Calculated properties

compound, case, functional, remark, result
gas-phase conversion of Nb(CH3)3Cl2 to Nb(HCOO)(CH3)3Cl via protonolysis by HCOOH with release of HCl, -, PBE0-D3(BJ)//ωB97X-D3(BJ), the same calculation in ωB97M-V missed its lab check on activation energies; the saddle lies below the separated products, "activation enthalpy at 298 K (from separated reactants, singlet path) 2.6 kJ/mol"
gas-phase reaction between SiH(CH3)3 and SiF2 yielding the insertion product CH3SiH(CH3)SiF2CH3, -, ωB97M-V//ωB97X-D3(BJ), this method missed its lab check on activation energies, "activation enthalpy at 298 K (from separated reactants, singlet path) 135.2 kJ/mol"
gas-phase conversion of SiClI2CH3 to SiClI3 via protonolysis by HI with release of CH4, -, CCSD(T)//ωB97X-D3(BJ), "the same calculation in ωB97M-V missed its lab check on activation energies; its basis overbinds saddles with such heavy atoms, so the barrier is probably too low", "activation enthalpy at 298 K (from separated reactants, singlet path) 215.8 kJ/mol"
gas-phase silylation Ni(tmeda)Cl2 + SiHCl3 → Ni(SiCl3)(tmeda)Cl + HCl, tmeda: tetramethylethylenediamine, r2SCAN-D4//ωB97X-D3(BJ) (ωB97X-V for some structures), not checked against measurements, "activation enthalpy at 298 K (from separated reactants, triplet path) 99.2 kJ/mol"